Computed values

Q: What does r²SCAN give for LiCuZrSeS2 (Cmcm)?
A: The Cu 3d electron count per atom (filled states) is 9.6, the DOS-weighted average of E − E_VBM over occupied Cu 3d states is -2.94 eV, the Zr 4d electron count per atom (filled states) is 2.7, the Se 4p electron count per atom (filled states) is 4.8, the DOS-weighted average of E − E_VBM over occupied Se 4p states is -3.42 eV and the S 3p electron count per atom (filled states) is 4.8.

Task: estimate the r²SCAN result for La6Si2Sb (Immm).
Answer: Sb 5s electron count per atom (filled states) 1.5, normalized first moment of the occupied Sb 5s projected density of states about EF -9.40 eV, Sb 5p electron count per atom (filled states) 3.6 and normalized first moment of the occupied Sb 5p projected density of states about EF -2.71 eV

Q: What does r²SCAN give for MgCo2Ga2 (P4/m)?
A: The Co 3d electron count per atom (filled states) is 8.0, the DOS-weighted average of E − E_VBM over occupied Co 3d states is -1.75 eV, the Ga 4s electron count per atom (filled states) is 1.2, the DOS-weighted average of E − E_VBM over occupied Ga 4s states is -7.18 eV, the Ga 4p electron count per atom (filled states) is 2.7 and the DOS-weighted average of E − E_VBM over occupied Ga 4p states is -3.78 eV.

Task: estimate the r2SCAN+U result for Na2PbNpBr8 (P2/m).
Answer: Br 4p electron count per atom (filled states) 5.4 and DOS-weighted average of E − E_VBM over occupied Br 4p states -2.01 eV

Q: What does r²SCAN give for Dy3Pd2Ga9 (Immm)?
A: The Ga 4p electron count per atom (filled states) is 2.2 and the normalized first moment of the occupied Ga 4p projected density of states about EF is -3.92 eV.

Q: What does r²SCAN give for La3Zr7Ir4 (C2/m)?
A: The Ir 5d electron count per atom (filled states) is 7.9 and the normalized first moment of the occupied Ir 5d projected density of states about EF is -3.08 eV.

Q: What does r²SCAN give for La11Pt4In9 (Cmmm)?
A: The La 5d electron count per atom (filled states) is 2.1, the normalized first moment of the occupied La 5d projected density of states about EF is -2.15 eV, the La 4f electron count per atom (filled states) is 0.2, the normalized first moment of the occupied La 4f projected density of states about EF is -1.63 eV, the Pt 5d electron count per atom (filled states) is 8.9 and the normalized first moment of the occupied Pt 5d projected density of states about EF is -3.44 eV.

Task: estimate the r²SCAN result for Ba2MgAg4Sn3 (P-4m2).
Answer: Ba 5p electron count per atom (filled states) 6.0, normalized first moment of the occupied Ba 5p projected density of states about EF -13.70 eV, Ag 4d electron count per atom (filled states) 9.8, normalized first moment of the occupied Ag 4d projected density of states about EF -5.04 eV, Sn 5s electron count per atom (filled states) 1.7 and normalized first moment of the occupied Sn 5s projected density of states about EF -7.26 eV

Task: estimate the r²SCAN result for LaIrP (I41md).
Answer: P 3p electron count per atom (filled states) 3.6 and normalized first moment of the occupied P 3p projected density of states about EF -4.00 eV

Q: What does r²SCAN give for Na2Si2O5 (disodium disilicate) (P21/c)?
A: The Si 3p electron count per atom (filled states) is 0.9, the DOS-weighted average of E − E_VBM over occupied Si 3p states is -4.32 eV, the O 2p electron count per atom (filled states) is 5.2 and the DOS-weighted average of E − E_VBM over occupied O 2p states is -2.33 eV.

Q: What does r2SCAN+rVV10 give for C6H8Cl4N4Pd (P21/c)?
A: The H 1s electron count per atom (filled states) is 0.6, the DOS-weighted average of E − E_VBM over occupied H 1s states is -8.11 eV, the Cl 3p electron count per atom (filled states) is 5.5 and the DOS-weighted average of E − E_VBM over occupied Cl 3p states is -2.19 eV.

Q: What does r²SCAN give for MgTi4(PO4)6 (magnesium titanium phosphate) (R-3)?
A: The Ti 3d electron count per atom (filled states) is 1.9, the DOS-weighted average of E − E_VBM over occupied Ti 3d states is -4.03 eV, the P 3p electron count per atom (filled states) is 1.0, the DOS-weighted average of E − E_VBM over occupied P 3p states is -5.32 eV, the O 2p electron count per atom (filled states) is 5.0 and the DOS-weighted average of E − E_VBM over occupied O 2p states is -3.05 eV.